orthorhombic W3TaMo2Al2 (space group Pmm2) by EAM (force field) -> G_Hill 103.6 GPa, isotropic Young's modulus in the Voigt–Reuss–Hill (VRH) scheme 272.6 GPa, ω_max(Γ) of the simulation cell 314.4 cm⁻¹, E_mix (ref. W3Mo3Al2 and W3Ta3Al2, both Pmm2) -11.64 meV atom⁻¹, Voigt-Reuss-Hill Poisson ratio ν_VRH 0.316, speed of sound (longitudinal, polycrystalline) 5.657 km s⁻¹
cubic CaYAgAl (space group F-43m) by PET-OMat-S (machine-learned potential) -> G_Hill 24.97 GPa, isotropic Young's modulus in the Voigt–Reuss–Hill (VRH) scheme 64.43 GPa, elastic stiffness constant C11 67.87 GPa, elastic stiffness constant C12 42.89 GPa, elastic stiffness constant C44 39.58 GPa, Voigt-Reuss-Hill Poisson ratio ν_VRH 0.290
trigonal HgGaTeI (space group P3m1) by LDA -> G_Hill 16.58 GPa, isotropic Young's modulus in the Voigt–Reuss–Hill (VRH) scheme 43.04 GPa, elastic stiffness constant C11 66.73 GPa, elastic stiffness constant C12 20.36 GPa, elastic stiffness constant C13 25.07 GPa, elastic stiffness constant C33 47.35 GPa
orthorhombic Cr3MoC2 (space group Fmm2) by SevenNet-l3i5 (machine-learned potential) -> G_Hill 108.1 GPa, isotropic Young's modulus in the Voigt–Reuss–Hill (VRH) scheme 288.3 GPa, ω_max(Γ) of the simulation cell 558.6 cm⁻¹, E_mix (ref. Cr2C and Mo2C, both I4/mcm) 75.48 meV atom⁻¹, Voigt-Reuss-Hill Poisson ratio ν_VRH 0.333, speed of sound (longitudinal, polycrystalline) 7.428 km s⁻¹
orthorhombic Zr2TiSnO8 (space group Pmma) by rigid-ion Morse (force field) -> G_Hill 115.3 GPa, isotropic Young's modulus in the Voigt–Reuss–Hill (VRH) scheme 298.7 GPa, ω_max(Γ) of the simulation cell 957.9 cm⁻¹, Voigt-Reuss-Hill Poisson ratio ν_VRH 0.295, speed of sound (longitudinal, polycrystalline) 8.514 km s⁻¹, v_t (polycrystal) 4.589 km s⁻¹
trigonal PdAu3Sn6 (space group P3m1) by PET-OMat-S (machine-learned potential) -> G_Hill 11.32 GPa, isotropic Young's modulus in the Voigt–Reuss–Hill (VRH) scheme 32.14 GPa, elastic stiffness constant C11 79.48 GPa, elastic stiffness constant C12 64.84 GPa, elastic stiffness constant C13 55.07 GPa, elastic stiffness constant C33 94.14 GPa
trigonal AlIn5Sb6 (space group P31m) by PET-OMAD-S+D3(BJ) (machine-learned potential) -> G_Hill 19.39 GPa, isotropic Young's modulus in the Voigt–Reuss–Hill (VRH) scheme 51.21 GPa, ω_max(Γ) of the simulation cell 304.8 cm⁻¹, E_mix (ref. InSb and AlSb, both P63mc) 1.020 meV atom⁻¹, Voigt-Reuss-Hill Poisson ratio ν_VRH 0.321, H_V (empirical estimate) 2.928 GPa
rhombohedral Ba3La3YO9 (space group R3) by SevenNet-l3i5 (machine-learned potential) -> G_Hill 34.44 GPa, isotropic Young's modulus in the Voigt–Reuss–Hill (VRH) scheme 91.49 GPa, elastic stiffness constant C11 145.2 GPa, elastic stiffness constant C12 72.49 GPa, elastic stiffness constant C13 49.53 GPa, elastic stiffness constant C33 165.9 GPa
Mg2Zn8Se2TeS7 (space group Pm) by SevenNet-l3i5 (machine-learned potential) -> G_Hill 22.22 GPa, isotropic Young's modulus in the Voigt–Reuss–Hill (VRH) scheme 59.38 GPa, ω_max(Γ) of the simulation cell 358.0 cm⁻¹, E_mix (ref. MgZn4SeTe4 and MgZn4SeS4, both R3m) 13.36 meV atom⁻¹, Voigt-Reuss-Hill Poisson ratio ν_VRH 0.336, speed of sound (longitudinal, polycrystalline) 4.737 km s⁻¹
Pt4AuSn (space group P21/m) by SevenNet-l3i5 (machine-learned potential) -> G_Hill 34.32 GPa, isotropic Young's modulus in the Voigt–Reuss–Hill (VRH) scheme 97.01 GPa, Voigt-Reuss-Hill Poisson ratio ν_VRH 0.414, speed of sound (longitudinal, polycrystalline) 3.595 km s⁻¹, v_t (polycrystal) 1.380 km s⁻¹, θ_D^el 181.8 K
Ti4Ta4W3 (space group C2/m) by MACE-MPA-0 (machine-learned potential) -> G_Hill 51.91 GPa, isotropic Young's modulus in the Voigt–Reuss–Hill (VRH) scheme 141.6 GPa, Voigt-Reuss-Hill Poisson ratio ν_VRH 0.364, speed of sound (longitudinal, polycrystalline) 4.317 km s⁻¹, v_t (polycrystal) 1.998 km s⁻¹, θ_D^el 260.5 K
monoclinic Al5As3Sb2 (space group Cm) by PET-OMat-S+D3(BJ) (machine-learned potential) -> G_Hill 34.44 GPa, isotropic Young's modulus in the Voigt–Reuss–Hill (VRH) scheme 87.81 GPa, Voigt-Reuss-Hill Poisson ratio ν_VRH 0.275, H_V (empirical estimate) 5.200 GPa, speed of sound (longitudinal, polycrystalline) 5.278 km s⁻¹, v_t (polycrystal) 2.941 km s⁻¹
CsRb2Ag3Sb2 (space group R-3m) by HSE06 -> G_Hill 8.57 GPa, isotropic Young's modulus in the Voigt–Reuss–Hill (VRH) scheme 22.04 GPa, elastic stiffness constant C11 28.27 GPa, elastic stiffness constant C12 9.32 GPa, elastic stiffness constant C13 12.04 GPa, elastic stiffness constant C33 31.05 GPa
K2LiAlH6 (space group Fm-3m) by SevenNet-0+D3(BJ) (machine-learned potential) -> G_Hill 22.70 GPa, isotropic Young's modulus in the Voigt–Reuss–Hill (VRH) scheme 56.60 GPa, elastic stiffness constant C11 58.49 GPa, elastic stiffness constant C12 26.65 GPa, elastic stiffness constant C44 28.78 GPa, Voigt-Reuss-Hill Poisson ratio ν_VRH 0.247
rhombohedral In7P6As (space group R3m) by PBEsol -> G_Hill 31.40 GPa, isotropic Young's modulus in the Voigt–Reuss–Hill (VRH) scheme 81.14 GPa, elastic stiffness constant C11 113.8 GPa, elastic stiffness constant C12 44.08 GPa
monoclinic CaGe3S4 (space group Pm) by r2SCAN+rVV10 (remark: doubtful: this method may have relaxed the cell to another structure than the given one) -> G_Hill 29.40 GPa, isotropic Young's modulus in the Voigt–Reuss–Hill (VRH) scheme 72.50 GPa
tetragonal Sn2Si3C2Ge3 (space group I-4m2) by MACE-MPA-0 (machine-learned potential) (remark: doubtful: it relaxed to a cell whose proportions differ from the given one's by over 8%) -> G_Hill 33.59 GPa, isotropic Young's modulus in the Voigt–Reuss–Hill (VRH) scheme 89.86 GPa, elastic stiffness constant C11 139.2 GPa, elastic stiffness constant C12 53.19 GPa, elastic stiffness constant C13 77.45 GPa, elastic stiffness constant C33 137.9 GPa
monoclinic Au3InGaSb (space group P21/m) by MACE-MPA-0 (machine-learned potential) -> G_Hill 13.47 GPa, isotropic Young's modulus in the Voigt–Reuss–Hill (VRH) scheme 37.99 GPa, Voigt-Reuss-Hill Poisson ratio ν_VRH 0.410, speed of sound (longitudinal, polycrystalline) 2.753 km s⁻¹, v_t (polycrystal) 1.076 km s⁻¹, θ_D^el 130.9 K
Fe3Pt2Pd (space group P4/mmm) by EAM (force field) -> G_Hill 57.53 GPa, isotropic Young's modulus in the Voigt–Reuss–Hill (VRH) scheme 157.3 GPa, elastic stiffness constant C11 301.6 GPa, elastic stiffness constant C12 125.8 GPa, elastic stiffness constant C13 178.6 GPa, elastic stiffness constant C33 215.8 GPa
LuTlPo2 (space group R-3m) by PET-MAD-S 1.6 (machine-learned potential) -> G_Hill 17.16 GPa, isotropic Young's modulus in the Voigt–Reuss–Hill (VRH) scheme 42.66 GPa, elastic stiffness constant C11 56.70 GPa, elastic stiffness constant C12 12.70 GPa, elastic stiffness constant C13 18.65 GPa, elastic stiffness constant C33 37.85 GPa
Fe4CoNiSn6 (space group Immm) by PET-OMat-S (machine-learned potential) -> G_Hill 39.01 GPa, isotropic Young's modulus in the Voigt–Reuss–Hill (VRH) scheme 102.3 GPa, ω_max(Γ) of the simulation cell 251.3 cm⁻¹, E_mix (ref. Fe2CoSn3 and Fe2NiSn3, both Cmmm) 0.691 meV atom⁻¹, Voigt-Reuss-Hill Poisson ratio ν_VRH 0.312, speed of sound (longitudinal, polycrystalline) 4.164 km s⁻¹
tetragonal V4Al5 (space group I4/mmm) by PET-OMat-S (machine-learned potential) -> G_Hill 55.60 GPa, isotropic Young's modulus in the Voigt–Reuss–Hill (VRH) scheme 145.9 GPa, elastic stiffness constant C11 230.9 GPa, elastic stiffness constant C12 55.68 GPa, elastic stiffness constant C13 104.3 GPa, elastic stiffness constant C33 175.5 GPa
Ti6Pb2O (space group P-3m1) by MACE-MPA-0 (machine-learned potential) -> G_Hill 45.49 GPa, isotropic Young's modulus in the Voigt–Reuss–Hill (VRH) scheme 121.4 GPa, elastic stiffness constant C11 185.8 GPa, elastic stiffness constant C12 98.78 GPa, elastic stiffness constant C13 81.83 GPa, elastic stiffness constant C33 205.1 GPa
tetragonal MnFe4Al3 (space group P4/mmm) by PET-OMat-S (machine-learned potential) -> G_Hill 96.49 GPa, isotropic Young's modulus in the Voigt–Reuss–Hill (VRH) scheme 244.4 GPa, elastic stiffness constant C11 248.0 GPa, elastic stiffness constant C12 146.5 GPa, elastic stiffness constant C13 134.7 GPa, elastic stiffness constant C33 242.0 GPa
hexagonal Pt2Ni3Cu5 (space group P-6m2) by EAM (force field) -> G_Hill 45.74 GPa, isotropic Young's modulus in the Voigt–Reuss–Hill (VRH) scheme 124.1 GPa, elastic stiffness constant C11 229.4 GPa, elastic stiffness constant C12 138.1 GPa, elastic stiffness constant C13 85.81 GPa, elastic stiffness constant C33 226.1 GPa
monoclinic PtPd2Au (space group C2/m) by PET-OMat-S (machine-learned potential) -> G_Hill 40.66 GPa, isotropic Young's modulus in the Voigt–Reuss–Hill (VRH) scheme 113.2 GPa, elastic stiffness constant C11 243.4 GPa, elastic stiffness constant C12 145.3 GPa, elastic stiffness constant C13 134.9 GPa, elastic stiffness constant C33 254.1 GPa
orthorhombic CoAgAl2 (space group Cmme) by EAM (force field) (remark: doubtful: it relaxed to a cell whose proportions differ from the given one's by over 8%) -> G_Hill 45.58 GPa, isotropic Young's modulus in the Voigt–Reuss–Hill (VRH) scheme 122.2 GPa, ω_max(Γ) of the simulation cell 311.4 cm⁻¹, Voigt-Reuss-Hill Poisson ratio ν_VRH 0.341, speed of sound (longitudinal, polycrystalline) 5.623 km s⁻¹, v_t (polycrystal) 2.764 km s⁻¹
monoclinic Ba2SrEuPd4Zn4 (space group C2/m) by MACE-MPA-0 (machine-learned potential) -> G_Hill 17.88 GPa, isotropic Young's modulus in the Voigt–Reuss–Hill (VRH) scheme 47.16 GPa, ω_max(Γ) of the simulation cell 156.7 cm⁻¹, Voigt-Reuss-Hill Poisson ratio ν_VRH 0.319, speed of sound (longitudinal, polycrystalline) 3.215 km s⁻¹, v_t (polycrystal) 1.658 km s⁻¹
hexagonal Mn3Ni (space group P63/mmc) by PET-OMat-S (machine-learned potential) -> G_Hill 116.7 GPa, isotropic Young's modulus in the Voigt–Reuss–Hill (VRH) scheme 259.5 GPa, elastic stiffness constant C11 296.5 GPa, elastic stiffness constant C12 55.98 GPa, elastic stiffness constant C13 16.46 GPa, elastic stiffness constant C33 244.2 GPa
monoclinic Na5HCl4 (space group C2/m) by SevenNet-0+D3(BJ) (machine-learned potential) -> G_Hill 15.69 GPa, isotropic Young's modulus in the Voigt–Reuss–Hill (VRH) scheme 39.39 GPa, ω_max(Γ) of the simulation cell 692.0 cm⁻¹, Voigt-Reuss-Hill Poisson ratio ν_VRH 0.255, speed of sound (longitudinal, polycrystalline) 4.786 km s⁻¹, v_t (polycrystal) 2.745 km s⁻¹
cubic BeCd3Te4 (space group P-43m) by HSE06 -> G_Hill 19.13 GPa, isotropic Young's modulus in the Voigt–Reuss–Hill (VRH) scheme 50.15 GPa, elastic stiffness constant C11 60.92 GPa, elastic stiffness constant C12 35.76 GPa, elastic stiffness constant C44 25.34 GPa, Voigt-Reuss-Hill Poisson ratio ν_VRH 0.311
monoclinic Zr5Sc3Fe2Co6 (space group C2) by MACE-MPA-0 (machine-learned potential) -> G_Hill 50.34 GPa, isotropic Young's modulus in the Voigt–Reuss–Hill (VRH) scheme 133.0 GPa, ω_max(Γ) of the simulation cell 231.6 cm⁻¹, E_mix (ref. Sc4FeCo3 and Zr4FeCo3, both I4/mmm) -27.63 meV atom⁻¹, Voigt-Reuss-Hill Poisson ratio ν_VRH 0.321, speed of sound (longitudinal, polycrystalline) 5.253 km s⁻¹